First-principles data

crystal; space group; system; method; calculated bandgap energy [eV]
V8Re; I4/mmm; -; r2SCAN; 0.0
Ca3 Ga3 O14 Sb1 Si2; P321, #150; biaxially strained by +3% in the (0001) plane; DD-RSH-CAM; 7.1
In1 S1 Sb1 Se2; P3m1, #156; -; optB88-vdW; 0.5
ordered NbW₀.₅Mo₀.₅Co₄; P3m1, #156; -; optB88-vdW; 0.0
Cs2 Li4 O6 Re1; P3̄m1, #164; keeping the Cs₂Li₄UO₆ lattice; HSE06; 1.3
As1 B7 N3 P3; Imm2, #44; at a pressure of 8 GPa; r2SCAN; 0.5
Cd1 Ni6 Ta1; P4/mmm, #123; -; r2SCAN-L; 0.0
Nb1 Ru3 Si2 V1; R3m, #160; biaxially strained by +1% in the (0001) plane; SCAN; 0.2